Simulation summary

tetragonal SrNiAl4Si2 (P4/mmm) by r2SCAN → unscreened plasma energy of free electrons 3.50 eV, least unscreened plasma energy over polarisations 3.12 eV, lowest plasmon 15.21 eV, sunlight absorbed by an opaque piece 48 %, daylight through a 10 nm film 18 %, width of hyperbolic range 0.00 eV
tetragonal Pr5B2C5 (P4/ncc) by r2SCAN → unscreened plasma energy of free electrons 2.03 eV, least unscreened plasma energy over polarisations 1.66 eV, lowest plasmon 12.64 eV, sunlight absorbed by an opaque piece 63 %, daylight through a 10 nm film 47 %, width of hyperbolic range 0.00 eV
orthorhombic Hf2CuZn3 (Pmm2) by r2SCAN → unscreened plasma energy of free electrons 4.83 eV, least unscreened plasma energy over polarisations 4.01 eV, lowest plasmon 15.82 eV, plasmonic quality −ε1/ε2 at 633 nm 0.23, sunlight absorbed by an opaque piece 44 %, daylight through a 10 nm film 33 %
cubic MoCo2Zn (Fm-3m) by r2SCAN → unscreened plasma energy of free electrons 2.72 eV, lowest plasmon 16.44 eV, sunlight absorbed by an opaque piece 38 %, daylight through a 10 nm film 7 %, mean interband ε2 from 800 to 2500 nm 25
trigonal Mg6Ir2Pt (P-3m1) by r2SCAN → unscreened plasma energy of free electrons 4.73 eV, least unscreened plasma energy over polarisations 4.05 eV, lowest plasmon 14.65 eV, plasmonic quality −ε1/ε2 at 633 nm 0.36, sunlight absorbed by an opaque piece 39 %, daylight through a 10 nm film 31 %
orthorhombic Pd2GeAs (Pmc2_1) by r2SCAN → unscreened plasma energy of free electrons 4.87 eV, least unscreened plasma energy over polarisations 4.45 eV, lowest plasmon 17.88 eV, plasmonic quality −ε1/ε2 at 633 nm 0.24, sunlight absorbed by an opaque piece 37 %, daylight through a 10 nm film 26 %
YNiGa3Al (Cmcm) by r2SCAN → unscreened plasma energy of free electrons 4.66 eV, least unscreened plasma energy over polarisations 3.27 eV, lowest plasmon 14.75 eV, plasmonic quality −ε1/ε2 at 633 nm 0.06, sunlight absorbed by an opaque piece 37 %, daylight through a 10 nm film 17 %
monoclinic Sc2NiSn (P2_1/m) by r2SCAN → unscreened plasma energy of free electrons 1.87 eV, least unscreened plasma energy over polarisations 1.70 eV, lowest plasmon 14.20 eV, plasmonic quality −ε1/ε2 at 633 nm 0.03, sunlight absorbed by an opaque piece 47 %, daylight through a 10 nm film 29 %
Ti2CoCu (P4/mmm) by r2SCAN → unscreened plasma energy of free electrons 4.10 eV, least unscreened plasma energy over polarisations 4.02 eV, lowest plasmon 15.23 eV, sunlight absorbed by an opaque piece 47 %, daylight through a 10 nm film 31 %, width of hyperbolic range 0.00 eV
CaAuGa5 (P4/mmm) by r2SCAN → unscreened plasma energy of free electrons 6.41 eV, least unscreened plasma energy over polarisations 5.63 eV, lowest plasmon 13.59 eV, plasmonic quality −ε1/ε2 at 633 nm 0.55, sunlight absorbed by an opaque piece 27 %, daylight through a 10 nm film 17 %
ZrCu5 (P6/mmm) by r2SCAN → unscreened plasma energy of free electrons 4.59 eV, least unscreened plasma energy over polarisations 4.20 eV, lowest plasmon 13.79 eV, plasmonic quality −ε1/ε2 at 633 nm 0.38, sunlight absorbed by an opaque piece 35 %, daylight through a 10 nm film 26 %
Ag5Al3 (Fmm2) by r2SCAN → unscreened plasma energy of free electrons 7.09 eV, least unscreened plasma energy over polarisations 6.61 eV, lowest plasmon 9.34 eV, plasmonic quality −ε1/ε2 at 633 nm 1.1, sunlight absorbed by an opaque piece 22 %, daylight through a 10 nm film 23 %
orthorhombic ZrPtSi2 (Cmcm) by r2SCAN → unscreened plasma energy of free electrons 3.33 eV, least unscreened plasma energy over polarisations 2.85 eV, lowest plasmon 19.48 eV, sunlight absorbed by an opaque piece 43 %, daylight through a 10 nm film 23 %, width of hyperbolic range 0.00 eV
hexagonal ScCo3GeC (P6/mmm) by r2SCAN → unscreened plasma energy of free electrons 2.75 eV, least unscreened plasma energy over polarisations 2.11 eV, lowest plasmon 18.98 eV, sunlight absorbed by an opaque piece 46 %, daylight through a 10 nm film 25 %, width of hyperbolic range 0.00 eV
Y2Ru2Zn3 (C2/m) by r2SCAN → unscreened plasma energy of free electrons 3.31 eV, least unscreened plasma energy over polarisations 2.84 eV, lowest plasmon 13.05 eV, sunlight absorbed by an opaque piece 43 %, daylight through a 10 nm film 24 %, width of hyperbolic range 0.00 eV
tetragonal Fe2NbIn (P4/mmm) by r2SCAN → unscreened plasma energy of free electrons 2.56 eV, least unscreened plasma energy over polarisations 2.32 eV, lowest plasmon 16.68 eV, sunlight absorbed by an opaque piece 42 %, daylight through a 10 nm film 17 %, width of hyperbolic range 0.00 eV